Simulation summary

| Formula | System | Theory | Remark | Result |
|---|---|---|---|---|
| Si(100)-(2×1), with one Cl on each dimer atom | etch step ClF3(g) → ClF (near the surface, with no covalent bond to it) + F (held as an anion, near the surface but with no covalent bond to it) + F (on the site's own Si), with the surface's Si-Si parted (the first reaction of ClF3 near the Si-Si dimer bond of (*Si)2(*SiCl)SiCl), 1.18 nm² cell | transition-state theory on rev-vdW-DF2//r2SCAN+rVV10 | r2SCAN+rVV10 missed its lab check on barriers; a spin crossing wasn't calculated; another bond may react more easily; the path was followed in a higher electronic state | log base 10 of the number of barrier crossings per second per open site from the gas at 25 °C and 1 Torr 3.3; log base 10 of the number of barrier crossings per second per open site from the gas at 250 °C and 1 Torr 2.6; log base 10 of the number of barrier crossings per second per open site from the gas at 600 °C and 1 Torr 2.4; log₁₀ of the surface reaction rate constant k (s⁻¹) from the adsorbed state at 25 °C 10.4; log₁₀ of the surface reaction rate constant k (s⁻¹) from the adsorbed state at 250 °C 11.5; log₁₀ of the surface reaction rate constant k (s⁻¹) from the adsorbed state at 600 °C 12.0 |
| (2×1) Si₀.₅Ge₀.₅(100) with one chlorine atom chemisorbed on each atom of the surface dimers | etch step (*Si)2SiCl2 + HCl(g) → (*Si)SiCl3 + *SiH (HCl breaking the Si-Si back bond; once the site has reacted with 1 HCl), initial coordination shell of Si: two Cl at 2.06 and 2.07 Å, two Si at 2.36 and 2.38 Å, rupture of the 2.38 Å bond, supercell area 1.22 nm² | transition-state theory on r2SCAN+rVV10 | this method missed its lab check on barriers; includes the strain of a crowded layer; one random arrangement of the alloy; other bonds change too | log base 10 of the number of barrier crossings per second per open site from the gas at 25 °C and 1 Torr -22.4; log base 10 of the number of barrier crossings per second per open site from the gas at 250 °C and 1 Torr -11.8; log base 10 of the number of barrier crossings per second per open site from the gas at 600 °C and 1 Torr -6.0; log₁₀ of the surface reaction rate constant k (s⁻¹) from the adsorbed state at 25 °C -17.0; log₁₀ of the surface reaction rate constant k (s⁻¹) from the adsorbed state at 250 °C -5.4 |
| Ge(110) with a monolayer of H (one on each outermost Ge atom) | etch step Cl2(g) → Cl (on a further Ge) + Cl (on the site's own Ge), with the surface's Ge-Ge and Ge-Ge parted, and Ge-H formed (the first reaction of Cl2 near the Ge-Ge chain bond of (*Ge)(*GeH)2GeH), lateral cell size: 1.36 nm² | transition-state theory on r2SCAN+rVV10 | this method missed its lab check on barriers; a lower path may exist; another bond may react more easily | log base 10 of the number of barrier crossings per second per open site from the gas at 25 °C and 1 Torr -5.7; log base 10 of the number of barrier crossings per second per open site from the gas at 250 °C and 1 Torr -1.7; log base 10 of the number of barrier crossings per second per open site from the gas at 600 °C and 1 Torr 0.6; log₁₀ of the surface reaction rate constant k (s⁻¹) from the adsorbed state at 25 °C 0.5; log₁₀ of the surface reaction rate constant k (s⁻¹) from the adsorbed state at 250 °C 5.9; log₁₀ of the surface reaction rate constant k (s⁻¹) from the adsorbed state at 600 °C 8.8 |
| H-terminated 2×1 surface of 3C-SiC(001) | reaction SiH4(g) + H* → SiH3* + H2(g) (exchange with a surface group; the molecule's Si atom gives one of its own H atoms to the leaving group, and takes the surface's) at a surface Si atom, 1.52 nm² simulation cell | transition-state theory on RPBE//r2SCAN+rVV10 | not checked against measurements | decadic logarithm of the rate per available site in 1/s, from the gas phase over the barrier, at 1 Torr and 1100 °C -2.9; decadic logarithm of the rate per available site in 1/s, from the gas phase over the barrier, at 1 Torr and 1350 °C -1.4; decadic logarithm of the rate per available site in 1/s, from the gas phase over the barrier, at 1 Torr and 1600 °C -0.3 |
| H-covered InN(0001̄) surface | reaction Al(CH3)3(g) + H* → Al(CH3)2* + CH4(g) (exchange with a surface group; the molecule's C atom bonds to the surface group's H atom, and the rest of the molecule stays on the surface) at a surface N atom, H coverage of 3/4 monolayer, surface supercell of 1.30 nm² | transition-state theory on ωB97M-V//r2SCAN+rVV10 | not checked against measurements | decadic logarithm of the rate per available site in 1/s, from the gas phase over the barrier, at 1 Torr and 700 °C 3.8; log10 k (s⁻¹) for barrier crossing from the adsorbed state, 400 °C 1.3; log10 k (s⁻¹) for barrier crossing from the adsorbed state, 550 °C 3.6; log10 k (s⁻¹) for barrier crossing from the adsorbed state, 700 °C 5.2 |
| amorphous SiO₂ with an areal fluorine density of 4.1 atoms/nm² | etch step (*O)SiF3 + CH3F(g) → *OCH3 + SiF4(g) (CH3F breaking the last Si-O back bond; once the site has reacted with 2 HF), Si center with bond distances of 1.56, 1.57 and 1.57 Å to F and 1.60 Å to O before reaction, 1.60 Å bond cleaved, 1.45 nm² simulation cell | transition-state theory on HSE06-D3(BJ)//r2SCAN+rVV10 with a ωB97M-V cluster correction | r2SCAN+rVV10 missed its lab check on barriers; one patch of a glass that a learned potential made; one site of one small amorphous model; the surface is metastable, as it has a lower form | log base 10 of the number of barrier crossings per second per open site from the gas at 25 °C and 1 Torr -43.1; log base 10 of the number of barrier crossings per second per open site from the gas at 250 °C and 1 Torr -24.2; log base 10 of the number of barrier crossings per second per open site from the gas at 600 °C and 1 Torr -14.0; log₁₀ of the surface reaction rate constant k (s⁻¹) from the adsorbed state at 25 °C -38.3; log₁₀ of the surface reaction rate constant k (s⁻¹) from the adsorbed state at 250 °C -17.6; log₁₀ of the surface reaction rate constant k (s⁻¹) from the adsorbed state at 600 °C -6.5 |
| clean (101̄0) face of GaN | reaction NH2N(CH3)2(g) → NH2* + N(CH3)2* (dissociative adsorption; NH2 goes to the N atom and N(CH3)2 to the Ga atom) at two top atoms that face each other across a trough (bare Ga and bare N), 1.32 nm² simulation cell | transition-state theory on RPBE//r2SCAN+rVV10 | r2SCAN+rVV10 missed its lab check on barriers | decadic logarithm of the rate per available site in 1/s, from the gas phase over the barrier, at 1 Torr and 700 °C -5.1; decadic logarithm of the rate per available site in 1/s, from the gas phase over the barrier, at 1 Torr and 900 °C -3.9; decadic logarithm of the rate per available site in 1/s, from the gas phase over the barrier, at 1 Torr and 1100 °C -3.0; log10 k (s⁻¹) for barrier crossing from the adsorbed state, 700 °C 3.5; log10 k (s⁻¹) for barrier crossing from the adsorbed state, 900 °C 5.4; log10 k (s⁻¹) for barrier crossing from the adsorbed state, 1100 °C 6.8 |
| Cl-covered Ge(001)-2×1 | reaction SiH4(g) + Cl* → SiH3* + HCl(g) (exchange with a surface group; the two bonds swap partners) at a surface Sn atom next to Ge, 2.56 nm² cell | transition-state theory on ωB97M-V//r2SCAN+rVV10 | not checked against measurements | decadic logarithm of the rate per available site in 1/s, from the gas phase over the barrier, at 1 Torr and 300 °C -11.0; decadic logarithm of the rate per available site in 1/s, from the gas phase over the barrier, at 1 Torr and 400 °C -8.8; decadic logarithm of the rate per available site in 1/s, from the gas phase over the barrier, at 1 Torr and 500 °C -7.2; log10 k (s⁻¹) for barrier crossing from the adsorbed state, 300 °C -3.3; log10 k (s⁻¹) for barrier crossing from the adsorbed state, 400 °C -1.0 |